{"formula": "Ru2 Y1 Zn20", "sg": "Fd-3m", "xc": "r2SCAN meta-GGA", "formation energy [eV per atom]": -0.2}
{"formula": "CaAl4O7", "sg": "Cmcm", "xc": "r2SCAN meta-GGA", "formation energy [eV per atom]": -3.2, "expt.": "CaAl4O7 (C2/c): formation enthalpy = -4004 kJ/mol, or -3.458 eV/atom (298 K)"}
{"formula": "Lu1 Mg2 Ni1", "sg": "Cmcm", "xc": "r2SCAN meta-GGA", "formation energy [eV per atom]": -0.2}
{"formula": "As2 Mn7 Mo1", "sg": "P4mm", "xc": "r2SCAN meta-GGA", "formation energy [eV per atom]": -0.1}
{"formula": "O4 S1 Sr1", "sg": "Cmcm", "xc": "r2SCAN meta-GGA", "formation energy [eV per atom]": -2.4, "expt.": "O4 S1 Sr1 (celestite, Pnma): formation enthalpy = -345.3 kcal/mol (298 K)"}
{"formula": "Ni2 Sc3 Zr3", "sg": "Cm", "xc": "r2SCAN meta-GGA", "formation energy [eV per atom]": -0.2}
{"formula": "Cs4NbAlAs4", "sg": "I222", "xc": "r²SCAN+rVV10", "formation energy [eV per atom]": -0.7}
{"formula": "C2 Mg1", "sg": "P4_2/mnm", "xc": "r²SCAN+rVV10", "formation energy [eV per atom]": 0.3, "expt.": "formation enthalpy = 21 kcal/mol, or 0.304 eV/atom (298 K)"}